Simulation summary

Within DFT (r2SCAN), the (110) facet of Hf8Cr8ZnAg7S32 (space group Fmm2, No. 42) is found to have a work function of 4.66 eV.
The (103) surface of Fe3AlSi2 (space group P4/mmm) (no spin) was studied in DFT (PBEsol), where its work function equals 4.98 eV.
Within DFT (r2SCAN), the (100) facet of SnPtTe (space group P213, No. 198) is found to have a work function of 4.60 eV.
Within DFT (r2SCAN), the (001) surface of HfNbSi (space group P4/nmm) is found to have a work function of 3.04 eV.
The (150) facet of NiNbB (space group Cmcm, No. 63) (spin-unpolarized) was studied in DFT (r2SCAN), where its work function equals 4.49 eV.
The (105) facet of Sn3LiSe4 (space group I4/mmm, No. 139) was studied in RPBE, where its work function equals 4.59 eV.
Within DFT (r2SCAN), the (171) facet of CuZrHfSi4 (space group Cmcm, No. 63) is found to have a work function of 4.40 eV.
The (001) facet of Nb5S2 (space group I4/mmm, No. 139) was studied in rev-vdW-DF2, where its work function equals 4.42 eV.
The (0001) facet of Cu4CaP2 (space group R-3m, No. 166) was studied in DFT (r2SCAN), where its work function equals 3.75 eV.
Within DFT (PBEsol), the (31-1) surface of V2Cr2C3 (space group C2/m) (no spin) is found to have a work function of 4.45 eV.
The (11-23) surface of Zr2ZnAl3 (space group R-3m) was studied in DFT (r2SCAN), where its work function equals 4.01 eV.
Within DFT (r2SCAN), the (10-14) facet of dititanium carbide (space group R-3m, No. 166) is found to have a work function of 3.85 eV.
The (121) facet of D0a Cu3Ti was studied in DFT (r2SCAN), where its work function equals 4.34 eV.
Within DFT (r2SCAN), the (101) facet of dinickel boride (space group I4/mcm, No. 140) (spin-unpolarized) is found to have a work function of 4.89 eV.
Within DFT (r2SCAN), the (210) facet of NbZr4Te4 (space group I4/m, No. 87) is found to have a work function of 3.46 eV.
The (105) surface of KAu2Zn2 (space group I4/mmm) was studied in r2SCAN+rVV10, where its work function equals 3.27 eV.